| Formula | Symmetry | System | Functional | Remark | Result | experiment |
|---|---|---|---|---|---|---|
| MoGa2 | P63/mmc | - | PBEsol | - | density of states within about 0.4 eV of the Fermi energy 0.639 states/eV per atom | - |
| ordered Cd₀.₂Hg₀.₈S | I4̄m2 | uniaxially strained by +4.5% along [110] | PET-OMat-S (machine-learned potential) | - | volume per atom 27.0 Å³ per atom | - |
| ordered InGa₀.₅Al₀.₅O₃ | P6̄m2 | - | PBEsol | - | lowest Γ-point phonon frequency excluding acoustic modes (imaginary reported as negative) 87.21 cm⁻¹ | - |
| CSiO₄ | I4₁md | uniaxially strained by +2.4% along [110] | PBEsol | - | average electron effective mass 0.48 m_e | - |
| barium ferroniobate | Fm3̄m | - | PBE+U | - | largest atomic spin magnetic moment 4.290 μ_B | - |
| Si₂CGe | P3m1 | (112̄0) biaxial strain, ε∥ = +1.6%, ε⊥ = 0 | PBE | - | density of states within about 0.2 eV of the Fermi energy 0.187 states/eV per atom | - |
| TaRuPb₂O₆ | P4/mmm | uniaxially strained by +1% along [001] | MACE-MPA-0 (machine-learned potential) | - | volume per atom 13.5 Å³ per atom | - |
| ordered Ta₀.₅Nb₀.₅P | Imm2 | - | PBEsol | without LO-TO splitting | highest-frequency Γ mode without LO–TO splitting 404 cm⁻¹ | - |
| cubic lanthanum sesquioxide | Ia3̄ | (111) biaxial strain, ε∥ = +2.4%, ε⊥ = 0 | PBEsol | - | strain energy per atom 16.56 meV per atom; average in-plane stress (σxx + σyy)/2 (tensile > 0) 5.794 GPa | - |
| SnTl₂Se₃ | P1̄ | - | HSE06 | - | computed band gap Eg 1.16 eV | SnTl2Se3 (Pnma): band gap = 1.3 eV |
| ordered Al₀.₆Ga₀.₄P₀.₆As₀.₄ | R3m | - | PBEsol | - | direction-averaged hole mass mh (harmonic mean) 0.230 m_e | - |
| ordered W₀.₅Mo₀.₅S₂ | - | 2D sheet, +1.5% in-plane uniaxial strain perpendicular to the shortest lattice vector, other dimensions fixed | GFN1-xTB (tight binding) | - | average electron effective mass 0.47 m_e | - |